Computed values

rev-vdW-DF2 predicts that an ordered monolayer of the sulfonic acid C6H6O3S (R-SO3H → RSO3* + ½ H2, R = phenyl) on pristine Ru(0001) (remark: this kind of calculation missed its lab check) has a SAM packing density with the lowest energy per adsorbate (3.17 vs 3.97 vs 4.54) of 4.54 molecules/nm².

DFT-r2SCAN gives Ag on Zr's site in monoclinic ZrO2 (P21/c) (net spin 1 μB at charge +2 and 0 μB at charge +1, in a metastable form at charge +1) (remark: the same atoms are lower as another defect; one charge would lose its carrier to a band; from an extrapolated curve; such values missed their lab check) a Franck–Condon energy EFC in final charge state +2, from the ground-state geometry of initial charge state +1 of 0.67 eV and a SHR in charge state +2, from the geometry of charge state +1 of 18.

r²SCAN with a full core hole predicts that an O atom (neighbours Zn at 1.92 Å (which has 4 O), Zn at 2.00 Å (4 O), In at 2.05 Å (6 O)) in amorphous phase of In-Ga-Zn-O with 2:1:2 cation stoichiometry (no defects, quench #7, broadening = 1 eV, energy calibrated to expt. ZnO peak) (remark: such values missed their lab check; a learned potential made the glass) has an O K-edge XANES onset energy at σ = 0.25 Mb of 530.97 eV, a center of gravity of the O K-edge absorption from 528 to 548 eV of 538.63 eV, an energy of the 1st of 4 peaks in the oxygen K-edge X-ray absorption spectrum of 532.7 eV, an O K-edge photoabsorption peak location (no. 2 of 4) of 535.0 eV, a photon energy at the 3rd of 4 O K-edge absorption maxima of 539.6 eV and an energy of the 4th of 4 peaks in the oxygen K-edge X-ray absorption spectrum of 544.1 eV.

r²SCAN+rVV10 gives the etch step (*Ge)2(*GeF)GeF + H(g) → (*Ge)2GeHF + *GeF• (H• breaking the Ge-Ge dimer bond) on F-terminated Ge(100)-(2×1) (one F per dimer atom) (cell area 1.28 nm²) (remark: its k-points omit Γ, so the gap may be too wide) an E_HOMO − E_vac of the slab before reaction of -7.30 eV and a vacuum-aligned LUMO level of the starting slab of -5.94 eV.